DFT results

A Ga–S defect pair (Ga(As)–S(As)) in zinc-blende GaAs (charge +1, spin 1, about Cs symmetry, nucleus: Ga with 4 Ga at 2.39 to 2.52 Å, part of the defect and with the most spin) was studied in r²SCAN on HSE06 geometries (remark: the ground state is unsure), where its net spin on the atom (in its Voronoi cell) equals 0.449 electrons. Zr on Si's site next to Zr on Si's site in alpha-quartz SiO2 (space group P3221) (charge -1, spin 1/2, about C1 symmetry, nucleus: Zr with 4 O at 1.97 to 1.99 Å, part of the defect and with the most spin) was studied in r²SCAN on HSE06 geometries (remark: a lower, rearranged state exists), where its net spin on the atom (in its Voronoi cell) equals 0.416 electrons. Within PBEsol on HSE06 geometries, a W substitutional in diamond cubic Si (space group #227) (charge -1, spin 1/2, about D2d symmetry, nucleus: W with 4 Si at 2.41 Å, part of the defect and with the most spin) is found to have a net spin on the atom (in its Voronoi cell) of 0.718 electrons. Ca on Ga's site next to Cd on Ga's site in wurtzite GaN (space group P63mc) (charge -1, spin 1/2, about Cs symmetry, nucleus: Cd with 4 N at 2.15 to 2.18 Å, part of the defect, 2.18 Å from the atom with the most spin) was studied in PBEsol on HSE06 geometries, where its net spin on the atom (in its Voronoi cell) equals 0.029 electrons.